{"formula": "Sc₂AlN₃", "sg": "I4/mmm, no. 139", "xc": "MS2", "theoretical bandgap [eV]": 0.59}
{"formula": "Ca₂BiSbO₆", "sg": "R3̄, no. 148", "xc": "vdW-DF-cx", "theoretical maximum gap around the Fermi energy [eV]": 2.597, "theoretical energy gap between occupied and unoccupied states [eV]": 2.597}
{"formula": "ordered In₀.₅Al₀.₅Cl₃", "case": "substitutional sulfur on the chlorine site in a sheet, 1/24 substitution", "xc": "HSE06", "remark": "doubtful", "ionisation energy [eV]": 8.33}
{"formula": "Ta₂O₅", "sg": "Pmmn, no. 59", "xc": "DSH", "theoretical maximum gap around the Fermi energy [eV]": 4.919, "theoretical energy gap between occupied and unoccupied states [eV]": 4.919, "experimental value": "Ta2O5 (phase not stated): band gap = 4.2 eV (300 K)"}
{"formula": "Hf₄CuZn₃ (110)", "sg": "P4/mmm, no. 123", "case": "film 11.4 angstroms in thickness", "xc": "r2SCAN+D3(BJ)", "surface energy [J/m^2]": 2.23}
{"formula": "TiRu₃Al₂", "sg": "P4/mmm, no. 123", "case": "neutral titanium-on-aluminum antisite defect, periodic cell with 24 atoms", "xc": "rMS-RPBEl", "DOS within ~0.4 eV of E_F [states/eV per atom]": 0.569}
{"formula": "Ba3Sc2Bi4", "sg": "C2/m", "case": "neutral Bi vacancy (6-fold site), 27-atom cell", "xc": "PBEsol", "net spin magnetic moment per cell [μB]": 2.998, "maximum local spin moment [μB]": 0.665}
{"formula": "La2AuZnSi2", "sg": "P-6m2", "case": "K substituting for La, 1 in 8", "xc": "r2SCAN", "DOS within ~0.4 eV of E_F [states/eV per atom]": 0.485}